crystal; symmetry; case; functional; remark; result
GaMo3C2; #194; lattice parameters set to V3GaC2 values; vdW-DF-cx; -; DOS within ~0.4 eV of E_F 0.626 states/eV per atom
CsAg2RhF6; R-3; -; LDA; doubtful; harmonic average of the effective mass of holes over crystal directions 8.096 m₀